1. gas-phase formation of SiCl$_2$(CH$_3$)$_2$ and Al(CH$_3$)$_2$Cl from SiCl$_3$CH$_3$ and Al(CH$_3$)$_3$ via ligand exchange: ωB97M-V//ωB97X-D3(BJ) (remark: not checked against measurements) enthalpy of reaction at 298 K -88.8 kJ mol⁻¹, reaction Gibbs energy Δ$_r$G at 100 °C and 1 bar -91.2 kJ mol⁻¹, reaction Gibbs energy Δ$_r$G at 200 °C and 1 bar -92.1 kJ mol⁻¹, reaction Gibbs energy Δ$_r$G at 300 °C and 1 bar -93.1 kJ mol⁻¹, reaction Gibbs energy Δ$_r$G at 400 °C and 1 bar -94.1 kJ mol⁻¹